| compound | symmetry | case | theory | remark | result |
|---|---|---|---|---|---|
| BaPdBi | P-6m2 | - | r2SCAN | - | bulk elastic modulus 48 GPa |
| chalcopyrite silver aluminum sulfide | I$\bar{4}$2d | - | r²SCAN with independent particles and HSE06's gap | - | Abbe number 18.4; polarization-dependent absorption edge shift 0.27 eV; high-frequency dielectric constant ε$_∞$ in the independent-particle approximation 5.10 |
| tarapacaite (potassium chromate) | - | (010) slab, spin-restricted | r2SCAN | - | γ$_{surf}$ 0.32 J/m2 |
| AuSbSe | Pca21 | - | r²SCAN+rVV10 | - | modulus of rigidity (G) 16 GPa; modulus of elasticity 42 GPa |
| Ga$_2$SiS | I$\bar{4}$2d | start: r²SCAN, carriers: holes | G0W0 from r²SCAN, with spin-orbit coupling where it matters, at 300 K | - | DOS mass of holes m$_{dh}$ from G0W0 quasiparticle bands 2.10 m_e |
| Sc$_2$SbS | R$\bar{3}$m | spin-orbit: if heavy | Eliashberg theory (on r²SCAN's linear response, with PBEsol's spin-orbit correction) | - | r2SCAN superconducting coherence length in the clean limit, including any spin-orbit correction 618 nm; electron–phonon coupling constant times mean square phonon energy (r2SCAN, including any spin–orbit correction) 216 meV² |
| Cu$_2$In$_2$Te$_3$S(101) slab | C2 | - | r²SCAN+rVV10 | - | γ$_{surf}$ 0.51 J/m2 |
| AgZn$_2$InS$_4$ | I$\bar{4}$ | - | HSE06 | - | volume per atom 22.2 A^3/atom |
| TiNbSbO$_6$ | P$\bar{1}$ | - | QSGW with the vertex | - | fundamental gap from vertex-corrected quasiparticle self-consistent GW 4.21 eV; minimum direct band gap from QSGW with vertex corrections 4.21 eV |
| Ca$_2$Pd$_2$Ga | C2/c | - | r2SCAN | - | modulus of rigidity (G) 30 GPa; modulus of elasticity 78 GPa |
| Ca$_5$V$_3$O$_{13}$ | P6$_3$/m | - | HSE06, on the structure from r²SCAN, of the electrons alone, at long wavelengths | - | double refraction 0.027; index of refraction (n) 1.798 |
| Mg3HgO4 | Pm-3m | - | r²SCAN+rVV10 | - | calculated band gap 0.00 eV |
| In5SnSb3Te | P1 | - | Boltzmann equation in r²SCAN+rVV10 | - | coherence fraction κ$_C$/(κ$_P$ + κ$_C$) at room temperature from r2SCAN BTE calculations 1.87 %; mean relative phonon linewidth at room temperature (BTE, r2SCAN) 1.42 % |
| MgAgGa | Immm | - | r2SCAN | - | volume per atom 18.0 A^3/atom |
| PbBi$_2$Te$_4$ | R$\bar{3}$m | gap: HSE06, wavelength: 193, period: 100, width: 30, height: 150 | an index that was given by hand | with an index that was given by hand | wire-grid polarizer extinction ratio at 193 nm 7.7 dB; transmittance of the wire-grid polariser at a wavelength of 193 nm 21 %; refractive index n of the film at 193 nm 1.00; extinction coefficient κ of the film at a wavelength of 193 nm 1.43 |
| SmCu2Ge2 | I4/mmm | - | r2SCAN | - | width of the photon-energy range with indefinite permittivity 0.00 eV; C* 4; lightness index L* 75; CIELAB red–green component 4; b* component in CIE L*a*b* color space -1; smallest principal value of ħω_p 5.08 eV |
| Sr$_4$Cd$_3$Si$_5$ | P6$_3$/mmc | - | r2SCAN | - | formation energy from the elements -0.41 eV atom⁻¹ |
| Mg$_2$Ga$_5$ | I4/mmm | - | r2SCAN | - | phonon-limited resistivity at room temperature along the most conductive direction (r2SCAN) 13.65 uOhm cm |
| ZnTiNb$_2$O$_8$(10$\bar{1}$) slab | P2 | - | r²SCAN+rVV10 | - | γ$_{surf}$ 1.33 J/m2 |
| Li8As2Te | R-3m | - | r2SCAN | - | net magnetization 0.00 μB per atom |
| Mg$_3$Nb$_6$O$_{11}$ | P$\bar{3}$m1 | - | Meep, on r²SCAN with the gap of HSE06 | - | flat-lens zone efficiency at λ = 532 nm 51.1 % |
| Ba$_2$MgH$_6$ | P$\bar{3}$m1 | - | HSE06 | - | formation energy from the elements -0.52 eV atom⁻¹ |
| CdIn$_5$S$_8$ | F$\bar{4}$3m | - | r2SCAN | - | crystallographic density D$_x$ 4.73 g/cc; decomposition energy ΔE$_d$ (compound minus competing phases) 38 meV atom⁻¹; E$_{coh}$ per atom 3.37 eV atom⁻¹; density of states at the Fermi level 0.21 per eV per atom |
| cobalt digermanide(210) slab | Cmce | spin-restricted | r2SCAN | - | E$_{vac}$ − E$_F$ 4.75 eV |